[GGA-PBEsol] Lu4Ag2LiCuS8 [Cm], -0.75% biaxial strain in the (001) plane: volume = 20.2 Å³ per atom